Calculated properties

- Ti3Nb2Al2C3 (R-3m), neutral N interstitial, 40-atom cell: DFT-PBEsol density of states within about 0.4 eV of the Fermi energy 0.398 states/eV per atom